1L-WSe2 on a titanium(0001) electrode was studied in r2SCAN+rVV10 with HSE06 band edges (remark: this method failed a lab check: a barrier's change between two contacts, against spectra), where its n-SBH equals 0.747 eV and its p-SBH equals 1.002 eV. Within r2SCAN+rVV10, CuZn(110) bonded to corundum-type alumina(01−12) (remark: this method failed a lab check: a work of adhesion's change between two substrates) is found to have an interface separation energy of 0.99 J/m², a work of adhesion (capped at twice the metal surface energy) of 0.99 J/m² and a contact angle of 113 deg. gallium antimonide (110) with a hafnium diboride overlayer was studied in r2SCAN with HSE06 band edges (remark: this method failed a lab check: a barrier's change between two contacts on one III–V crystal; this method failed a lab check: a barrier's change between two nitrides or other such compounds on Si or Ge), where its n-SBH equals 0.38 eV and its p-SBH equals 0.15 eV. CuAu(101) bonded to disilicon dinitride oxide (010) was studied in r2SCAN+rVV10 (remark: this method failed its lab check), where its interface separation energy equals 1.96 J/m², its work of adhesion (capped at twice the metal surface energy) equals 1.96 J/m² and its contact angle equals 67 deg. Within r2SCAN+rVV10 with HSE06 band edges, a HfSeS/MoSi2N4 heterobilayer (remark: this method failed a lab check: barrier for holes) is found to have a band offset VBM(MoSi2N4) − VBM(HfSeS) of 0.191 eV. Within r2SCAN+rVV10 with HSE06 band edges, F-43m ScAuSn(110) on F-43m BAs(110) is found to have a band offset VBM(ScAuSn) − VBM(BAs) of 0.46 eV and a band offset CBM(ScAuSn) − CBM(BAs) of -1.14 eV. orthorhombic Gd3GaO6(110) on an orthorhombic Ba2PdF6(111) substrate was studied in r2SCAN+rVV10, where its work of separation per unit area equals 1.19 J/m², its d_min (film–substrate) equals 2.35 angstrom and its dipole-induced potential shift at the interface equals 1.02 eV. HfS2 on WSi2N4 was studied in HSE06 with r2SCAN's spin-orbit shift, where its calculated energy gap of WSi2N4 equals 2.730 eV and its calculated energy gap of HfS2 equals 2.007 eV. Within r2SCAN+rVV10 with HSE06 band edges, cubic cobalt disilicide (111) deposited on trigonal CaO2H2(0001) (remark: this method failed a lab check: a barrier's change between two metals on one substrate) is found to have an n-SBH of 4.46 eV and a p-SBH of 1.68 eV. Within r2SCAN+rVV10, P-4m2 Ga2AsP(112) [zincblende (110)] on R3m MoS2(0001) is found to have a work of separation per unit area of 0.26 J/m², a d_min (film–substrate) of 3.36 angstrom and a dipole-induced potential shift at the interface of -0.11 eV. InAlAs2(110) with a Ru2Si overlayer was studied in r2SCAN with HSE06 band edges (remark: this method failed a lab check: a barrier's change between two contacts on one III–V crystal; this method failed a lab check: a barrier's change between two nitrides or other such compounds on Si or Ge), where its n-SBH equals 0.31 eV and its p-SBH equals 1.05 eV. Within r2SCAN+rVV10, C15 YRh2(111) on a cubic indium antimonide (111)A substrate (remark: this method failed a lab check: work of separation) is found to have a work of separation per unit area of 2.75 J/m². P63mc CdSe(0001)A on R-3 MnTiO3(0001) was studied in r2SCAN+rVV10, where its work of separation per unit area equals 0.79 J/m², its d_min (film–substrate) equals 2.40 angstrom and its dipole-induced potential shift at the interface equals 1.32 eV. Within r2SCAN with HSE06 band edges, Co3Cd on amorphous HfO2 (remark: a learned potential made the glass; doubtful) is found to have a p-SBH of 4.034 eV. aluminum nitride (0001) with a LaPd3 overlayer was studied in r2SCAN with HSE06 band edges (remark: this method failed its lab check), where its n-SBH equals 2.73 eV and its p-SBH equals 2.88 eV. the Si1−xSnx (x = 0.0625)/Si1−xGex (x = 0.3125) interface on Si(110) was studied in HSE06 + spin-orbit coupling, where its band offset CBM(Si0.6875Ge0.3125) − CBM(Si0.9375Sn0.0625) equals 0.139 eV, its band offset VBM(Si0.9375Sn0.0625) − VBM(Si0.6875Ge0.3125) equals -0.070 eV, its calculated energy gap of Si0.9375Sn0.0625 equals 0.778 eV and its calculated energy gap of Si0.6875Ge0.3125 equals 0.848 eV. Within r2SCAN+rVV10, cubic MgPd(110) on an α-GaGeTe(0001) substrate (remark: this method failed a lab check: work of separation) is found to have a work of separation per unit area of 0.67 J/m². Within r2SCAN meta-GGA, InGaP2(001) with a NbRh overlayer is found to have an interfacial energy per unit area (γ_int) of 0.02 J/m². Within r2SCAN+rVV10 with HSE06 band edges, 4H silicon carbide (11-20) deposited on rock-salt potassium fluoride (100) is found to have a band offset VBM(SiC) − VBM(KF) of 5.76 eV and a band offset CBM(SiC) − CBM(KF) of 0.51 eV. Within r2SCAN meta-GGA, silicon(001) with an YZn12 overlayer is found to have an interfacial energy per unit area (γ_int) of 1.02 J/m². monoclinic molybdenum dioxide (010) deposited on orthorhombic lanthanum gallate (110) was studied in r2SCAN+rVV10 with HSE06 band edges (remark: this method failed a lab check: a barrier's change between two metals on one substrate), where its n-SBH equals 2.21 eV and its p-SBH equals 3.29 eV. Within r2SCAN+rVV10, tetragonal tantalum dioxide (100) on a hexagonal boron nitride (0001) substrate (remark: this method failed a lab check: work of separation) is found to have a work of separation per unit area of 0.25 J/m². cubic zinc selenide (110) deposited on tetragonal AlGaAs2(100) [zincblende (110)] was studied in r2SCAN+rVV10 (remark: not checked against measurements), where its band offset VBM(ZnSe) − VBM(AlGaAs2) equals -0.74 eV and its band offset CBM(ZnSe) − CBM(AlGaAs2) equals -0.34 eV. RuAl(110) on OsB2(110) (ruthenium diboride structure) was studied in r2SCAN+rVV10, where its interfacial distance equals 1.73 angstrom.